First-principles data

SCAN run on Bi2Rh2O7 (No. 227) (remark: the magnetic order is undecided) finished: net magnetization = 0.04 Bohr magnetons per atom
r2SCAN run on Li4Al3NbO8 (No. 156) finished: net magnetization = 0.00 Bohr magnetons per atom
r2SCAN run on Y2Zr2N3 (No. 12) finished: net magnetization = 0.00 Bohr magnetons per atom
r²SCAN+U run on Fe5O6 (P21) finished: net magnetization = 0.36 Bohr magnetons per atom
r²SCAN+D4 run on TmOBr (No. 166) (remark: 4f moments left out) finished: net magnetization = 0.00 Bohr magnetons per atom
HSE06 run on KZnAs (No. 194) finished: net magnetization = 0.00 Bohr magnetons per atom
r2SCAN run on CaLaAgSeS2 (No. 62) finished: net magnetization = 0.00 Bohr magnetons per atom
r²SCAN+rVV10 run on CsTlSn2S3 (No. 5) finished: net magnetization = 0.00 Bohr magnetons per atom
r²SCAN+U run on Sr2CuTaO6 (No. 12) finished: net magnetization = 0.00 Bohr magnetons per atom
r²SCAN+rVV10 run on Ag2Pb2Te2S (No. 166) finished: net magnetization = 0.00 Bohr magnetons per atom
r2SCAN run on MgIn2SnN4 (No. 31) finished: net magnetization = 0.00 Bohr magnetons per atom
r²SCAN+rVV10 run on Sr2BiI (No. 166) finished: net magnetization = 0.00 Bohr magnetons per atom
r²SCANh run on Rb2CdSiTe2Se2 (No. 42) finished: net magnetization = 0.00 Bohr magnetons per atom
r²SCAN+rVV10 run on YTe2 (No. 71) finished: net magnetization = 0.00 Bohr magnetons per atom
r²SCANh run on MgTiMoO6 (No. 143) finished: net magnetization = 0.00 Bohr magnetons per atom
r2SCAN run on CaC5 (No. 65) finished: net magnetization = 0.00 Bohr magnetons per atom
r2SCAN run on Co2Fe3Se13 (C2/c) finished: net magnetization = 0.05 Bohr magnetons per atom
HSE06 run on alpha-ZnP2O6 (C2/c) finished: net magnetization = 0.00 Bohr magnetons per atom
r2SCAN run on Cu3Cd2Zn (No. 194) finished: net magnetization = 0.00 Bohr magnetons per atom
r2SCAN run on ScWB3 (No. 63) finished: net magnetization = 0.00 Bohr magnetons per atom
r²SCAN+rVV10 run on Be2PH (No. 63) finished: net magnetization = 0.00 Bohr magnetons per atom
HSE06 run on Ca3Al2TiSi3O13F2 (No. 2) finished: net magnetization = 0.00 Bohr magnetons per atom
r2SCAN run on GdAlSiO (R-3m) finished: net magnetization = 0.00 Bohr magnetons per atom
r²SCAN+rVV10 run on PbBi2 (P-3m1) finished: net magnetization = 0.00 Bohr magnetons per atom